Simulation summary

DFT (PBEsol) gives cubic gallium monophosphide an ω_max(Γ) of the simulation cell of 364.9 1/cm.
PBE+D3(BJ) predicts that Mo2WS6 in Cm, monoclinic has an ω_max(Γ) of the simulation cell of 455.8 1/cm and an alloy formation enthalpy from the R3m parent compounds MoS2 and WS2 of -2.243 meV/atom.
MACE-MPA-0 (machine-learned potential) predicts that germanium(IV) oxide (GeO2) in P4_32_12, tetragonal has an ω_max(Γ) of the simulation cell of 864.2 1/cm.
WC predicts that Cd4SeS3 in P-43m has an ω_max(Γ) of the simulation cell of 291.4 1/cm.
MACE-MPA-0 (machine-learned potential) gives ZnCdTe2 in P-4m2, tetragonal an ω_max(Γ) of the simulation cell of 152.2 1/cm and an alloy formation enthalpy from the F-43m parent compounds ZnTe and CdTe of 11.33 meV/atom.
Stillinger-Weber (force field) gives Zn4TeS3 in P-43m an ω_max(Γ) of the simulation cell of 441.4 1/cm and an alloy formation enthalpy from the F-43m parent compounds ZnTe and ZnS of 45.20 meV/atom.
DFT-LDA gives a two-dimensional crystal of Ga6TeSe2S3 an ω_max(Γ) of the simulation cell of 337.0 1/cm.
PBE+D3(BJ) predicts that Cd4TeSe3 in P-43m, cubic has an ω_max(Γ) of the simulation cell of 178.4 1/cm and an alloy formation enthalpy from the F-43m parent compounds CdTe and CdSe of 10.06 meV/atom.